First-principles data

stannite CdCu2GeTe4, Bi_{Te}, 5% Bi doping
functional: r²SCAN
unit cell dimension a: 6.184 angstrom
c lattice constant: 12.01 angstrom
average nearest-neighbor distance at the 4-coordinate dopant site: 2.691 angstrom
change in average atomic volume: 0.205 %

L12 Cu3Pd, Ir_{Pd}, 1/8 substitution
functional: SCAN+rVV10
remark: doubtful: it includes the strain energy of another functional's geometry
energy of substitution: 0.97 eV

NbOBr2 (P-1)
functional: r²SCAN
remark: doubtful
hole conductivity effective mass (directional harmonic mean): 6.292 m_0

Sr2SnO4 (Cmce)
functional: WC
mean atomic volume: 15.1 Å3/atom

NiCoRu (No. 107), (110) surface, 10.8 Å thick film
functional: PBEsol
remark: doubtful
net magnetization: 0.47 μB per atom

Ti2ZrC3 (No. 139), (110) surface, 8.9 Å thick film
functional: PBEsol
work function: 4.19 eV

TaTl3S4 (No. 217)
functional: HSE06
calculated widest gap in the density of states around EF: 3.285 eV
calculated E_gap (HOMO-LUMO): 3.285 eV
measured: band gap 2.6 eV

Ge3Si3C2 (Pmm2), neutral Si vacancy (site 1 of 3), 32-atom cell
functional: GFN1-xTB (tight binding)
electronic DOS in a window of about ±0.4 eV centered on the Fermi energy: 0.152 states/eV per atom

NbS2 (No. 187), two-dimensional crystal, 3-layer slab
functional: vdW-DF-C09
electronic DOS in a window of about ±0.2 eV centered on the Fermi energy: 0.875 states/eV per atom

InBP2 (P3m1), (11-20) surface, 7.2 Å film
functional: HSE06
conduction band minimum below the vacuum level: 3.87 eV

Ni2SiO4 spinel, Pd_{Ni}, 1/8 substitution
functional: PBEsol
remark: doubtful
calculated E_gap (HOMO-LUMO): 0.067 eV

SnMg2SiN4 (No. 121), In_{Si}, 1/5 substitution
functional: LDA
remark: doubtful: it includes the strain energy of another functional's geometry
energy of substitution: 5.26 eV